Calculated properties

With G0W0@ωB97X-D3(BJ)//ωB97X-D3(BJ), we obtain for gaseous ZnCl(OEt) (name: chloro(ethoxo)zinc) an ionization energy of occupied level 1, counted from the highest, degenerate levels grouped of 10.2 eV.

With G0W0@ωB97X-D3(BJ)//ωB97X-D3(BJ), we obtain for gaseous Mg(O2CH) (name: (formato)magnesium) (remark: not checked against measurements) an ionization energy of occupied level 1, counted from the highest, degenerate levels grouped of 7.3 eV, an ionization energy of occupied level 2, counted from the highest, degenerate levels grouped of 11.7 eV, an ionization energy of occupied level 3, counted from the highest, degenerate levels grouped of 12.5 eV, an ionization energy of occupied level 4, counted from the highest, degenerate levels grouped of 15.5 eV, an ionization energy of occupied level 5, counted from the highest, degenerate levels grouped of 16.3 eV and an ionization energy of occupied level 6, counted from the highest, degenerate levels grouped of 17.1 eV.

With G0W0@ωB97X-D3(BJ)//ωB97X-D3(BJ), we obtain for gaseous PCl2(OSiMe3) (name: dichloro(trimethylsiloxy)phosphine) an ionization energy of occupied level 1, counted from the highest, degenerate levels grouped of 10.0 eV, an ionization energy of occupied level 2, counted from the highest, degenerate levels grouped of 11.2 eV, an ionization energy of occupied level 3, counted from the highest, degenerate levels grouped of 11.4 eV, an ionization energy of occupied level 4, counted from the highest, degenerate levels grouped of 11.8 eV, an ionization energy of occupied level 5, counted from the highest, degenerate levels grouped of 12.2 eV and an ionization energy of occupied level 6, counted from the highest, degenerate levels grouped of 12.8 eV.

With G0W0@ωB97X-D3(BJ)//ωB97X-D3(BJ), we obtain for gaseous SnOBr (name: bromooxotin) (remark: not checked against measurements) an ionization energy of occupied level 1, counted from the highest, degenerate levels grouped of 10.1 eV, an ionization energy of occupied level 2, counted from the highest, degenerate levels grouped of 10.2 eV, an ionization energy of occupied level 3, counted from the highest, degenerate levels grouped of 10.8 eV, an ionization energy of occupied level 4, counted from the highest, degenerate levels grouped of 10.9 eV, an ionization energy of occupied level 5, counted from the highest, degenerate levels grouped of 11.0 eV and an ionization energy of occupied level 6, counted from the highest, degenerate levels grouped of 11.6 eV.

Calculations on gaseous ZrEtCl3 (name: trichloro(ethyl)zirconium) with G0W0@ωB97X-D3(BJ)//ωB97X-D3(BJ) (remark: not checked against measurements) yield an ionization energy of occupied level 1, counted from the highest, degenerate levels grouped of 10.0 eV, an ionization energy of occupied level 2, counted from the highest, degenerate levels grouped of 11.9 eV, an ionization energy of occupied level 3, counted from the highest, degenerate levels grouped of 12.1 eV, an ionization energy of occupied level 4, counted from the highest, degenerate levels grouped of 12.5 eV, an ionization energy of occupied level 5, counted from the highest, degenerate levels grouped of 13.0 eV and an ionization energy of occupied level 6, counted from the highest, degenerate levels grouped of 13.3 eV.

With G0W0@ωB97X-D3(BJ)//ωB97X-D3(BJ), we obtain for gaseous Ta(NH2) (name: amidotantalum) (remark: not checked against measurements) an ionization energy of occupied level 1, counted from the highest, degenerate levels grouped of 6.6 eV, an ionization energy of occupied level 2, counted from the highest, degenerate levels grouped of 6.9 eV, an ionization energy of occupied level 3, counted from the highest, degenerate levels grouped of 7.2 eV, an ionization energy of occupied level 4, counted from the highest, degenerate levels grouped of 7.5 eV, an ionization energy of occupied level 5, counted from the highest, degenerate levels grouped of 10.4 eV and an ionization energy of occupied level 6, counted from the highest, degenerate levels grouped of 13.8 eV.

With G0W0@ωB97X-D3(BJ)//ωB97X-D3(BJ), we obtain for gaseous BH2(NMe3) (name: dihydrido(trimethylamine)boron) (remark: not checked against measurements) an ionization energy of occupied level 1, counted from the highest, degenerate levels grouped of 5.8 eV, an ionization energy of occupied level 2, counted from the highest, degenerate levels grouped of 10.8 eV, an ionization energy of occupied level 3, counted from the highest, degenerate levels grouped of 11.1 eV, an ionization energy of occupied level 4, counted from the highest, degenerate levels grouped of 11.8 eV, an ionization energy of occupied level 5, counted from the highest, degenerate levels grouped of 12.0 eV and an ionization energy of occupied level 6, counted from the highest, degenerate levels grouped of 13.9 eV.

With G0W0@ωB97X-D3(BJ)//ωB97X-D3(BJ), we obtain for gaseous Ir(acac)(C2H4) (name: (acetylacetonato)(ethylene)iridium) (remark: not checked against measurements) an ionization energy of occupied level 1, counted from the highest, degenerate levels grouped of 6.9 eV, an ionization energy of occupied level 2, counted from the highest, degenerate levels grouped of 7.3 eV, an ionization energy of occupied level 3, counted from the highest, degenerate levels grouped of 7.8 eV, an ionization energy of occupied level 4, counted from the highest, degenerate levels grouped of 8.4 eV, an ionization energy of occupied level 5, counted from the highest, degenerate levels grouped of 9.2 eV and an ionization energy of occupied level 6, counted from the highest, degenerate levels grouped of 10.1 eV.

With G0W0@ωB97X-D3(BJ)//ωB97X-D3(BJ), we obtain for gaseous Co(NH2)2 (name: diamidocobalt) (remark: not checked against measurements) an ionization energy of occupied level 1, counted from the highest, degenerate levels grouped of 8.4 eV, an ionization energy of occupied level 2, counted from the highest, degenerate levels grouped of 8.7 eV, an ionization energy of occupied level 3, counted from the highest, degenerate levels grouped of 9.4 eV, an ionization energy of occupied level 4, counted from the highest, degenerate levels grouped of 9.5 eV, an ionization energy of occupied level 5, counted from the highest, degenerate levels grouped of 9.5 eV and an ionization energy of occupied level 6, counted from the highest, degenerate levels grouped of 9.9 eV.

With G0W0@ωB97X-D3(BJ)//ωB97X-D3(BJ), we obtain for gaseous CoMe(CO)3 (name: tricarbonyl(methyl)cobalt) (remark: not checked against measurements; a ground state's spin is unsure) an ionization energy of occupied level 1, counted from the highest, degenerate levels grouped of 7.7 eV, an ionization energy of occupied level 2, counted from the highest, degenerate levels grouped of 8.2 eV, an ionization energy of occupied level 3, counted from the highest, degenerate levels grouped of 8.4 eV, an ionization energy of occupied level 4, counted from the highest, degenerate levels grouped of 9.5 eV, an ionization energy of occupied level 5, counted from the highest, degenerate levels grouped of 9.8 eV and an ionization energy of occupied level 6, counted from the highest, degenerate levels grouped of 13.1 eV.

With G0W0@ωB97X-D3(BJ)//ωB97X-D3(BJ), we obtain for gaseous AlCl2(OPh) (name: dichloro(phenoxo)aluminium) an ionization energy of occupied level 1, counted from the highest, degenerate levels grouped of 8.7 eV.

With G0W0@ωB97X-D3(BJ)//ωB97X-D3(BJ), we obtain for gaseous HiPr-fmd (name: N,N'-diisopropylformamidine) an ionization energy of occupied level 1, counted from the highest, degenerate levels grouped of 8.4 eV, an ionization energy of occupied level 2, counted from the highest, degenerate levels grouped of 9.3 eV, an ionization energy of occupied level 3, counted from the highest, degenerate levels grouped of 11.4 eV, an ionization energy of occupied level 4, counted from the highest, degenerate levels grouped of 11.9 eV, an ionization energy of occupied level 5, counted from the highest, degenerate levels grouped of 12.3 eV and an ionization energy of occupied level 6, counted from the highest, degenerate levels grouped of 12.9 eV.